Computed values

isolated neutral Ni–Pt atom pair, lowest state found, head-on (180° c.m. scattering), c.m. energies
functional: scalar-relativistic ωB97M-V
remark: not checked against measurements; lacks spin-orbit coupling, which matters here
distance of closest approach at 1 eV: 1.768 angstrom
distance of closest approach at 3 eV: 1.690 angstrom
distance of closest approach at 10 eV: 1.537 angstrom
distance of closest approach at 30 eV: 1.337 angstrom
distance of closest approach at 100 eV: 1.089 angstrom